hexagonal La2O3 in P-3m1, Ge on La's site, charge -2, spin 1/2, about C1 symmetry, nucleus: La with 7 O at 2.33 to 3.15 Å, 3.71 Å from the atom with the most spin | PBEsol on HSE06 geometries (remark: this charge is never the stable one; the isotropic part lacks core polarization) | isotropic ¹³⁹La hyperfine coupling a 18.6 MHz | axial ¹³⁹La hyperfine coupling b (A∥ = a + 2b) 4.10 MHz